[HSE06 with spin–orbit coupling] AuGe2S2 (space group C2/m): undoped conductivity over relaxation time (300 K) = 130 ×10¹⁸ per Ω m s, undoped conductivity over relaxation time (600 K) = 120 ×10¹⁸ per Ω m s, undoped conductivity over relaxation time (900 K) = 120 ×10¹⁸ per Ω m s